Calculated properties

| Crystal | System | Functional | Remark | Result |
|---|---|---|---|---|
| gas-phase reaction Si(OCH3)3(CH2CH2CH3) + Si(OH)(NH2)3 → Si(NH2)3(OSi(OCH3)2(CH2CH2CH3)) + CH3OH | second reactant: a molecular model of a silanol on nitride; surface modeled: silicon nitride | PBE0-D3(BJ)//ωB97X-D3(BJ) | not checked against measurements | singlet TS enthalpy relative to isolated reactants (T = 298 K) 66.0 kJ/mol |
| gas-phase addition pathway from MoOCl<sub>4</sub> + CH<sub>3</sub>OH to Mo(CH<sub>3</sub>O)(OH)Cl<sub>4</sub> | - | ωB97M-V//ωB97X-D3(BJ) (ωB97X-V for some structures) | not checked against measurements | singlet TS enthalpy relative to isolated reactants (T = 298 K) 96.3 kJ/mol |
| gas-phase ligand exchange Pt(MeCp)(CH3)3 + SiH2I2 → Pt(MeCp)(CH3)2I + SiH2ICH3 | - | ωB97M-V//ωB97X-D3(BJ) | not checked against measurements; part of the path wasn't followed, so the barrier may be higher | singlet TS enthalpy relative to isolated reactants (T = 298 K) 141.2 kJ/mol |
| gas-phase reaction VO(OtBu)3 → VO(OH)(OtBu)2 + Me2C=CH2 | - | ωB97M(2)//PBE0-D3(BJ) | not checked against measurements | single-step barrier height in enthalpy at 298 K 223.0 kJ/mol |
| the gas-phase reaction HMe-amd → CH3NCCH2 + CH3NH2 | HMe-amd: N,N'-dimethylacetamidine | RPBE//PBE0-D3(BJ) | the same calculation in ωB97M-V missed its lab check on main-group barriers | activation enthalpy of an individual reaction step at 298 K 285.5 kJ/mol |
| the gas-phase reaction HfF4 + H2S → HfF3(SH) + HF | - | ωB97M(2)//PBE0-D3(BJ) | not checked against measurements; the saddle lies below the separated products; the barrier from the reactants' complex may be much higher | enthalpy of activation at 298 K (one step, relative to separated reactants) 52.1 kJ/mol |
| gas-phase reaction SiH2(NEt2)2 → SiH(NEt2) + HNEt2 | - | ωB97M-V//PBE0-D3(BJ) | not checked against measurements | single-step barrier height in enthalpy at 298 K 281.4 kJ/mol; activation Gibbs energy ΔG‡ at 298 K and 1 bar for a single step 284 kJ/mol; activation Gibbs energy ΔG‡ at 500 K and 1 bar for a single step 285 kJ/mol; activation Gibbs energy ΔG‡ at 700 K and 1 bar for a single step 287 kJ/mol |
| gas-phase reaction SbF3 + H2O → SbF2(OH) + HF | - | PBE0-D3(BJ) | not checked against measurements; the saddle lies below the separated products; the barrier from the reactants' complex may be much higher | enthalpy of activation at 298 K (one step, relative to separated reactants) 21.3 kJ/mol; single-step activation entropy from isolated reactants at T = 298 K, p = 1 bar -144 J/(mol K) |
| gas-phase reaction Sc(MeCp)3 → Sc(cyclo[C(CH2)CHCHCHCH])(MeCp) + MeCpH | MeCpH: 1-methylcyclopentadiene | PBE0-D3(BJ) | the same calculation in ωB97M-V missed its lab check on main-group barriers; the saddle lies below the separated products; a bond opens before this saddle, over an unknown barrier | activation enthalpy of an individual reaction step at 298 K 159.7 kJ/mol; one-step entropy of activation (298 K, 1 bar) -28 J/(mol K) |
| homogeneous gas reaction in which RhCl3 and Si2H6 swap ligands to yield RhHCl2 and SiH3SiH2Cl | - | PBE0-D3(BJ)//ωB97X-D3(BJ) | not checked against measurements; a ground state's spin is unsure | enthalpy barrier at 298 K with respect to the free reactants on the triplet potential energy surface -73.2 kJ/mol |
| gas-phase reaction WF6 + B(OH)(OSiH3)2 → W(OB(OSiH3)2)F5 + HF | second reactant: a molecular model of boron's hydroxyl; surface modeled: silica | ωB97M-V//ωB97X-D3(BJ) | not checked against measurements | singlet TS enthalpy relative to isolated reactants (T = 298 K) 79.3 kJ/mol |
| gas-phase reaction between YCl<sub>3</sub> and atomic H yielding YCl<sub>2</sub> and HCl by abstraction | - | ωB97M-V//ωB97X-D3(BJ) | this method missed its lab check on activation energies; the saddle lies below the separated products | ΔH‡(298 K) relative to separated reactants on the doublet surface 59.2 kJ/mol |
| gas-phase reaction HfI4 + Si(OSiH3)3 → HfI3 + SiI(OSiH3)3 | second reactant: a molecular model of an E′ centre, which is a threefold Si with an unpaired electron; surface modeled: silica | PW6B95-D3(BJ)//ωB97X-D3(BJ) | not checked against measurements; the saddle lies below the separated products; another of the model's groups binds in the highest saddle, which may lie too low; strong spin-orbit coupling is left out | ΔH‡(298 K) relative to separated reactants on the doublet surface -31.9 kJ/mol |
| gas-phase reaction Al(nPr)Cl2 → AlHCl2 + propene | - | ωB97M(2)//PBE0-D3(BJ) | the same calculation in ωB97M-V missed its lab check | single-step barrier height in enthalpy at 298 K 140.4 kJ/mol |
| gas-phase formation of Si(CH<sub>3</sub>)(OCH<sub>3</sub>)<sub>3</sub> and Al(CH<sub>3</sub>O)(CH<sub>3</sub>)<sub>2</sub> from Si(OCH<sub>3</sub>)<sub>4</sub> and Al(CH<sub>3</sub>)<sub>3</sub> via ligand exchange | - | r²SCAN-D4//ωB97X-D3(BJ) | not checked against measurements | singlet TS enthalpy relative to isolated reactants (T = 298 K) 14.7 kJ/mol |
| the gas-phase abstraction MoOCl3 + H → MoOCl2 + HCl | - | PBE0-D3(BJ)//ωB97X-D3(BJ) | the same calculation in ωB97M-V missed its lab check on activation energies | enthalpy barrier at 298 K with respect to the free reactants on the triplet potential energy surface 6.9 kJ/mol |
| gas-phase reaction Hf(N(CH3)2)4 → Hf(CH3NCH2)(N(CH3)2)2 + HN(CH3)2 | - | ωB97M-V//PBE0-D3(BJ) | this method missed its lab check on main-group barriers; the saddle lies below the separated products | activation enthalpy of an individual reaction step at 298 K 159.3 kJ/mol |
| gas-phase reaction Al(N(CH3)2)2(CH3O) → AlH(N(CH3)2)(CH3O) + CH3NCH2 | - | RPBE//PBE0-D3(BJ) | the same calculation in ωB97M-V missed its lab check on main-group barriers | activation enthalpy of an individual reaction step at 298 K 154.2 kJ/mol |
| gas-phase oxidative addition Ru(C2H5)Cp(CO) + H2O → RuH(C2H5)Cp(OH)(CO) | - | ωB97M-V//ωB97X-D3(BJ) | this method missed its lab check on activation energies | singlet TS enthalpy relative to isolated reactants (T = 298 K) 104.6 kJ/mol |
| gas-phase reaction TaBr5 + H2S → TaBr4(SH) + HBr | - | ωB97M-V//PBE0-D3(BJ) | not checked against measurements; the barrier from the reactants' complex may be much higher | enthalpy of activation at 298 K (one step, relative to separated reactants) 27.9 kJ/mol; single-step Gibbs energy of the transition state relative to separated reactants at 298 K and 1 bar 73 kJ/mol; single-step Gibbs energy of the transition state relative to separated reactants at 500 K and 1 bar 105 kJ/mol; single-step Gibbs energy of the transition state relative to separated reactants at 700 K and 1 bar 135 kJ/mol |
| gas-phase reaction BH2(OEt) → BH3 + MeCHO | - | ωB97M-V//PBE0-D3(BJ) | not checked against measurements; the saddle lies below the separated products | single-step barrier height in enthalpy at 298 K 201.2 kJ/mol; activation Gibbs energy ΔG‡ at 298 K and 1 bar for a single step 201 kJ/mol; activation Gibbs energy ΔG‡ at 500 K and 1 bar for a single step 200 kJ/mol; activation Gibbs energy ΔG‡ at 700 K and 1 bar for a single step 200 kJ/mol |
| gas-phase reaction HfCl4 + cyclo[OSiH2OSiH2] → Hf(OSiH2OSiH2Cl)Cl3 | second reactant: a molecular model of a siloxane ring of two Si; surface modeled: silica | PW6B95-D3(BJ)//ωB97X-D3(BJ) | not checked against measurements | singlet TS enthalpy relative to isolated reactants (T = 298 K) -48.5 kJ/mol |
| formation of WOCl<sub>3</sub> and CH<sub>3</sub>Cl from WOCl<sub>4</sub> and CH<sub>3</sub> via gas-phase abstraction | - | CCSD(T)//ωB97X-D3(BJ) | the same calculation in ωB97M-V missed its lab check on activation energies; strong spin-orbit coupling is left out; its basis overbinds saddles with such heavy atoms, so the barrier is probably too low | ΔH‡(298 K) relative to separated reactants on the doublet surface 16.2 kJ/mol |
| the gas-phase reaction TaCl4(NiPr2) → TaCl4(NHiPr) + propene | - | ωB97M-V//PBE0-D3(BJ) | not checked against measurements | single-step barrier height in enthalpy at 298 K 191.7 kJ/mol; activation Gibbs energy ΔG‡ at 298 K and 1 bar for a single step 186 kJ/mol; activation Gibbs energy ΔG‡ at 500 K and 1 bar for a single step 183 kJ/mol; activation Gibbs energy ΔG‡ at 700 K and 1 bar for a single step 180 kJ/mol |
| gas-phase reaction V(NtBu)(OtBu)3 → V(NtBu)(OH)(OtBu)2 + Me2C=CH2 | - | r²SCAN-D4//PBE0-D3(BJ) | not checked against measurements | single-step barrier height in enthalpy at 298 K 199.4 kJ/mol |
| gas-phase formation of SiH<sub>3</sub>I and AlH<sub>2</sub>I from SiH<sub>2</sub>I<sub>2</sub> and AlH<sub>3</sub> via ligand exchange | - | ωB97M-V//ωB97X-D3(BJ) | not checked against measurements | singlet TS enthalpy relative to isolated reactants (T = 298 K) 2.8 kJ/mol |
| gas-phase reaction SiH3(CH2Ph) → SiH2 + toluene | - | ωB97M-V//PBE0-D3(BJ) | this method missed its lab check | single-step barrier height in enthalpy at 298 K 290.6 kJ/mol; activation Gibbs energy ΔG‡ at 298 K and 1 bar for a single step 288 kJ/mol; activation Gibbs energy ΔG‡ at 500 K and 1 bar for a single step 286 kJ/mol; activation Gibbs energy ΔG‡ at 700 K and 1 bar for a single step 285 kJ/mol |
| homogeneous gas reaction in which RhCl(CO) oxidatively adds H<sub>2</sub>O to afford RhH(OH)Cl(CO) | - | CCSD(T)//ωB97X-D3(BJ) | the same calculation in ωB97M-V missed its lab check on activation energies; its basis overbinds saddles with such heavy atoms, so the barrier is probably too low | singlet TS enthalpy relative to isolated reactants (T = 298 K) 26.4 kJ/mol |
| gas-phase reaction Al(CH3CH(CH2)CH3)2(acac) → AlH(CH3CH(CH2)CH3)(acac) + CH3C(CH2)CH3 | acac: acetylacetonate | rev-vdW-DF2//PBE0-D3(BJ) | the same calculation in ωB97M-V missed its lab check on main-group barriers | activation enthalpy of an individual reaction step at 298 K 175.4 kJ/mol |
| protolytic elimination of HCl from InCl<sub>3</sub> + HCOOH to form In(HCOO)Cl<sub>2</sub> in the gas phase | - | ωB97M-V//ωB97X-D3(BJ) | this method missed its lab check on activation energies; the saddle lies below the separated products | singlet TS enthalpy relative to isolated reactants (T = 298 K) -9.1 kJ/mol |
| the gas-phase reaction MoOF4 + C6H5OH → MoO(OC6H5)F3 + HF | second reactant: a molecular model of a phenolic hydroxyl; surface modeled: an oxidised carbon mask, or a resist | ωB97M-V//ωB97X-D3(BJ) | not checked against measurements | singlet TS enthalpy relative to isolated reactants (T = 298 K) 18.7 kJ/mol |
| gas-phase reaction MoO2(acac)2 → MoO2(CH3C(O)CHC(CH2)O) + Hacac | Hacac: acetylacetone (enol), acac: acetylacetonate | RPBE//PBE0-D3(BJ) | the same calculation in ωB97M-V missed its lab check on main-group barriers | activation enthalpy of an individual reaction step at 298 K 174.7 kJ/mol |